First-principles data

r2SCAN+rVV10 predicts that PuSr2Br6 (#12) has an average volume per atom of 35.9 Å³ per atom.
r2SCAN+rVV10 gives ordered Sn0.2Ge0.8Te0.8Se0.2 (#160) an average volume per atom of 27.2 Å³ per atom.
r2SCAN+U predicts that TiNaCl2F2 (#15) has an average volume per atom of 19.7 Å³ per atom.
r²SCAN gives RuVP (#11) an average volume per atom of 13.3 Å³ per atom.
r²SCAN predicts that FeHfH3 (#63) has an average volume per atom of 7.8 Å³ per atom.
r²SCAN predicts that GaAu2Sb (#160) has an average volume per atom of 21.3 Å³ per atom.
r²SCAN gives ScHfZnAl (F-43m) an average volume per atom of 18.4 Å³ per atom.
r2SCAN+rVV10 predicts that PuPaK2Se4 (#10) has an average volume per atom of 29.8 Å³ per atom.
r2SCAN+U+rVV10 predicts that FeRbBr3 (#2) has an average volume per atom of 32.1 Å³ per atom.
r²SCAN predicts that Ca2P6O17 (#4) has an average volume per atom of 15.1 Å³ per atom.
r²SCAN gives CaCo2ZnGe2 (P-3m1) an average volume per atom of 16.1 Å³ per atom.
r²SCAN predicts that Mn4RhS8 (C2/m) has an average volume per atom of 17.5 Å³ per atom.